DFT results

Within r²SCAN with HSE06 band edges, Sn at the C position in 4H-SiC (space group P63mc) (site 2b at 1/3 2/3 0.44, in the growth that favours it most) is found to have a midgap formation energy of 7.91 eV.
Sm on Cd's site in AgCd2InSe4 (space group I-42m) (in the growth that favours it most) was studied in r²SCAN+rVV10 with HSE06 band edges, where its midgap formation energy equals 1.08 eV.
Within r²SCAN+rVV10 with HSE06 band edges, K vacancy in K2Te3 (space group Pnma) (in the growth that favours it most) (remark: further charges may be stable) is found to have a midgap formation energy of 0.54 eV.
The Cu vacancy in LaBiCu2O2Se2 (space group P4mm) (in the growth that favours it most) was studied in r²SCAN with HSE06 band edges, where its midgap formation energy equals 0.14 eV.
In on Sn's site in TiSnO3 (space group P21/m) (in the growth that favours it most) was studied in r²SCAN+rVV10 with HSE06 band edges, where its midgap formation energy equals 0.68 eV.
Within r²SCAN with HSE06 band edges, the Ti vacancy in pyrochlore Tm2Ti2O7 (in the growth that favours it most) is found to have a midgap formation energy of 3.20 eV.
Within r²SCAN+rVV10 with HSE06 band edges, Pr at the Zn position in MgZnSe2 (space group Pmn21) (in the growth that favours it most) is found to have a midgap formation energy of 1.39 eV.
Within r²SCAN+rVV10 with HSE06 band edges, C at the N position in Zn(N3)2 (space group P21/c) (site 4e at 0.41 0.57 0.82, in equilibrium with the phases into which the crystal would decompose) is found to have a midgap formation energy of 0.15 eV.
Interstitial Ag in cubic AgIn5S8 (in the growth that favours it most) was studied in r²SCAN with HSE06 band edges, where its midgap formation energy equals 0.29 eV.
Within r²SCAN with HSE06 band edges, the Li vacancy in Li8N2Te (space group I41md) (site 16c at 0.19 0.25 0.55, in the growth that favours it most) (remark: further charges may be stable) is found to have a midgap formation energy of 0.10 eV.
Within r²SCAN with HSE06 band edges, Li at the Hg position in wurtz-stannite Cu2HgSiS4 (in the growth that favours it most) is found to have a midgap formation energy of 0.01 eV.
Al at the Hf position in Hf7TiO16 (space group P1) (site 1a at 0.01 0.52 0.06, in the growth that favours it most) was studied in r²SCAN with HSE06 band edges (remark: further charges may be stable), where its midgap formation energy equals 0.92 eV.
Cl at the O position in YScO3 (space group P63cm) (site 6c at 0.36 0 0.44, in the growth that favours it most) was studied in r²SCAN with HSE06 band edges (remark: further charges may be stable), where its midgap formation energy equals -0.16 eV.
The Cu vacancy in CuHg2AlS4 (space group I-4) (in the growth that favours it most) was studied in r²SCAN with HSE06 band edges, where its midgap formation energy equals 0.30 eV.
Sb on Al's site in In3AlSb4 (space group I-42m) (in the growth that favours it most) was studied in r²SCAN+rVV10 with HSE06 band edges, where its midgap formation energy equals 1.27 eV.
Within r²SCAN with HSE06 band edges, Al at the Zn position in brannerite-type ZnV2O6 (in the growth that favours it most) (remark: further charges may be stable) is found to have a midgap formation energy of -0.18 eV.
F on Se's site in Mg4SnSe6 (space group Cc) (site 4a at 0.12 0.27 0.29, in the growth that favours it most) was studied in r²SCAN+rVV10 with HSE06 band edges, where its midgap formation energy equals 1.30 eV.
Li at the Pb position in B1 PbSe (in the growth that favours it most) was studied in r²SCAN+rVV10 with HSE06 band edges, where its midgap formation energy equals -0.09 eV.
Within r²SCAN with HSE06 band edges, Cl at the S position in In2S3 (space group R-3c) (in the growth that favours it most) (remark: further charges may be stable) is found to have a midgap formation energy of -0.67 eV.
Within r²SCAN with HSE06 band edges, Se on S's site in Li4P2S6 (space group P-3m1) (site 6i at 0.23 0.77 0.24, in the growth that favours it most) (remark: further charges may be stable) is found to have a midgap formation energy of 0.09 eV.
P at the Si position in SrSnSi3O9 (space group P-6c2) (in the growth that favours it most) was studied in r²SCAN with HSE06 band edges, where its midgap formation energy equals 0.42 eV.
Within r²SCAN with HSE06 band edges, the Sr vacancy in SrHg2O2Cl2 (space group P21/c) (in equilibrium with the phases into which the crystal would decompose) (remark: further charges may be stable) is found to have a midgap formation energy of 3.67 eV.
Si on N's site in Cu(C4H4N2)(SCN) (space group P21) (site 2a at 0.23 0.88 0.29, in equilibrium with the phases into which the crystal would decompose) was studied in r²SCAN+rVV10 with HSE06 band edges, where its midgap formation energy equals 3.74 eV.
Within r²SCAN with HSE06 band edges, Fe at the Ga position in GaAl3N4 (space group P-43m) (in the growth that favours it most) is found to have a midgap formation energy of 1.42 eV.
The B vacancy in CsNbB2O6 (space group Pmn21) (in the growth that favours it most) was studied in r²SCAN with HSE06 band edges, where its midgap formation energy equals 3.56 eV.
Within r²SCAN+rVV10 with HSE06 band edges, Se on Cd's site in Cd4SeS3 (space group Pmn21) (site 4b at 0.24 0.66 0.98, in the growth that favours it most) (remark: further charges may be stable) is found to have a midgap formation energy of 1.73 eV.
C at the N position in gamma-TaON (site 4i at 0.26 0 0.15, in the growth that favours it most) was studied in r²SCAN with HSE06 band edges (remark: further charges may be stable), where its midgap formation energy equals 2.77 eV.
Within r²SCAN+rVV10 with HSE06 band edges, a Si antisite on the Zn site in stannite-type Cu2ZnSiTe4 (in the growth that favours it most) is found to have a midgap formation energy of 1.49 eV.
Within r²SCAN+rVV10 with HSE06 band edges, an Al antisite on the As site in Ba3Al3As5 (space group R-3c) (site 36f at 0.06 0.2 0.31, in the growth that favours it most) is found to have a midgap formation energy of 2.15 eV.
Zn vacancy in Zn2TeSe (space group I-42d) (in the growth that favours it most) was studied in r²SCAN+rVV10 with HSE06 band edges (remark: further charges may be stable), where its midgap formation energy equals 0.79 eV.
Mn on Al's site in BeAl2SiN4 (space group I-42m) (in the growth that favours it most) was studied in r²SCAN with HSE06 band edges, where its midgap formation energy equals 1.45 eV.
Within r²SCAN with HSE06 band edges, N at the O position in Li2Ti6O13 (space group C2/m) (site 4i at 0.3 0 0.57, in the growth that favours it most) (remark: further charges may be stable) is found to have a midgap formation energy of 2.06 eV.